Within r2SCAN, Ca5YGe3 in Imm2 is found to have a density of 3.13 g/cm³, a cohesive energy of 3.61 eV/atom and a states at Fermi level of 0.479 per eV per atom.
Within r2SCAN+rVV10, rubidium gallium selenide (Rb2Ga2Se3) in C2/m is found to have a density of 4.41 g/cm³, an energy above competing phases of 11 meV/atom and a cohesive energy of 3.33 eV/atom.